Simulation summary

| Compound | System | Functional | Remark | Binding energy of occupied level 5 counted down from the HOMO, degenerate levels counted once [eV] | Binding energy of occupied level 6 counted down from the HOMO, degenerate levels counted once [eV] | Binding energy of occupied level 7 counted down from the HOMO, degenerate levels counted once [eV] |
|---|---|---|---|---|---|---|
| gaseous ClNO | name: nitrosyl chloride | G0W0@ωB97X-D3(BJ)//ωB97X-D3(BJ) | not checked against measurements | 22.6 | 26.0 | 39.2 |